crystal & symmetry & system & method & result \\
\hline
AgGaMg2Se4 & #121 & under +1.12% shear between [100] and [001] & DFT-PBEsol & strain energy E_s 0.216 meV atom⁻¹; τ_shear 0.245 GPa \\
Al4NP3 & #38 & under biaxial strain of +1.5% in the (001) plane & PET-OMAD-S (machine-learned potential) & strain energy E_s 3.222 meV atom⁻¹; half-trace of the in-plane stress tensor (compression negative) 1.947 GPa \\
InLiPtZr & #216 & under biaxial strain of +2% in the (001) plane, other dimensions fixed & DFT-PBEsol & strain energy E_s 11.47 meV atom⁻¹; half-trace of the in-plane stress tensor (compression negative) 5.315 GPa \\
MgO3Si ilmenite & - & uniaxial strain ∥ [0001]: +3% & SOGGA & strain energy E_s 7.540 meV atom⁻¹; uniaxial stress (tension positive) 9.446 GPa \\